Computed values

HSE run on K1 O6 Rb1 U2 (space group Fm-3m), V_Rb⁰, 40 atoms/cell finished: calculated gap between filled and empty levels = 1.430 eV, net spin moment of the cell = 7 μB, largest spin moment on one atom = 0.931 μB
HSE06+D3 run on Ga2SeS (space group Cm), sheet, 2 layers finished: calculated smallest direct gap = 2.761 eV
evGW0@r2SCAN run on IrPTe (space group Pca21), (010) surface, 6.1 Å film finished: calculated band gap = 1.70 eV
PBEsol+U run on VOF2 (space group P21/c), As substituting for O, 1 in 8 finished: calculated gap between filled and empty levels = 0.127 eV
HSE run on anti-CdI2-type ditantalum carbide, Lu_Ta, 1/18 substitution finished: density of states within about 0.4 eV of the Fermi level = 0.214 states/eV per atom
r2SCAN+SOC run on Zr6IrCu5 (space group Cmmm), (010) surface, 20.4 Å film (remark: doubtful: it includes the strain energy of another functional's geometry) finished: surface energy = 1.72 J/m2
r²SCAN run on Hg3 Se2 Te4 Zn3 (space group Cm), V_Hg⁰ (site 2 of 3), 36 atoms/cell finished: mean outward shift of the defect site's first shell of neighbours = -0.275 Å, largest shift of a host atom = 0.376 Å
DFT-LDA run on Al2 In1 Y5 (space group Fmmm), Al_Y⁰ (4-fold site), 32-atom host supercell, chemical potentials taken from the elemental phases (remark: doubtful: it includes the strain energy of another functional's geometry) finished: defect formation energy = 0.16 eV
HSE run on PdNi7Ge2Si6 (space group Pm), neutral Ni vacancy (next to 2 Ni, 2 Pd and 6 Si), 32-atom cell finished: density of states within about 0.4 eV of the Fermi level = 0.229 states/eV per atom
GGA-PBEsol run on Ga2 Ni2 Sr1(010) (space group Fddd), film 7.8 angstroms in thickness finished: density of states within about 0.2 eV of the Fermi level = 0.593 states/eV per atom
MS-PBEl run on Sc5Sb4Bi (space group Immm), Sn substituting for Sb (site 2 of 2), 12.5% Sn finished: density of states within about 0.4 eV of the Fermi level = 0.243 states/eV per atom
GGA-PBEsol run on C1 Mg1 Ni1 Rh2 (space group P4/mmm), Ag_Rh, 1/12 substitution finished: density of states within about 0.4 eV of the Fermi level = 0.415 states/eV per atom
r²SCAN run on Ta3WTi2C6 (space group P-1), neutral W-on-Ti antisite, 24-atom cell finished: density of states within about 0.4 eV of the Fermi level = 0.298 states/eV per atom
vdW-DF3-opt2 run on Zn2In3 (space group P4/mbm) finished: density of states within about 0.2 eV of the Fermi level = 0.413 states/eV per atom
GGA-PBEsol run on TaNiAl2, (110) film, about 8 Å thick (on the ordered crystal's own axes), with Ga for the outermost Al finished: work function = 4.41 eV
DFT-LDA run on N1 Ti1 Zr3 (space group R-3m), C_N, 1/7 substitution (remark: doubtful: it includes the strain energy of another functional's geometry) finished: substitution energy = 3.30 eV